Calculated properties

- AlN [P63mc], wurtzite structure, under a constant hydrostatic pressure of 4 GPa, in shear on (0001) along [1-100], other stresses relaxed, stress and strain counted from the hydrostatic state: r²SCAN distance between the Al-N neighbours that the load stretches most (at 0% shear strain) 1.875 Å, distance between the Al-N neighbours that the load stretches most (at 1.4% shear strain) 1.879 Å, distance between the Al-N neighbours that the load stretches most (at 3.5% shear strain) 1.884 Å, distance between the Al-N neighbours that the load stretches most (at 7% shear strain) 1.894 Å, distance between the Al-N neighbours that the load stretches most (at 10.5% shear strain) 1.904 Å, distance between the Al-N neighbours that the load stretches most (at 14% shear strain) 1.914 Å